| crystal | space group | system | functional | d<sub>min</sub>(Br-Si) [Å] | d<sub>min</sub>(Br-Ru) [Å] | Br–vacancy distance (vacancy on the nearest ideal Si site) [Å] |
|---|---|---|---|---|---|---|
| RuSi | Pm-3m | bromine hopping between interstitial positions, kick-out path (Br onto the Si site, Si ejected), highest saddle for diffusion in 3D, Br bonded to 3 Si and 6 Ru, with off-lattice host Si | r²SCAN | 2.30 | 2.48 | 0.25 |